DFT results

Q: What does optPBE-vdW give for RhCu2 (Fd-3m)?
A: The volume is 12.9 Å³/atom.

Task: estimate the r²SCAN result for Li3PSe4 (P-43m).
Answer: mean lattice thermal conductivity at 300 K 1.537 W/(m K) and mean lattice thermal conductivity at 300 K with a single isotope of each element 1.559 W/(m K)

Task: estimate the HSE06 result for L12 TaRh$_{3}$ (strained +6.75% in shear between [110] and [001]).
Answer: theoretical band gap 0.00 eV

Task: estimate the GGA-PBEsol result for Ti$_{2}$VSi$_{3}$ (Amm2, no. 38) ((100)-plane biaxial strain: +0.8%).
Answer: density of states within about 0.2 eV of the Fermi level 0.669 states/eV per atom, energy relative to the unstrained cell 1.138 meV/atom and mean in-plane stress, positive in tension 1.476 GPa